Simulation summary

Ge₂Bi₂S₅ (No. 164) by rVV10 → ΔE_f -0.4 eV atom⁻¹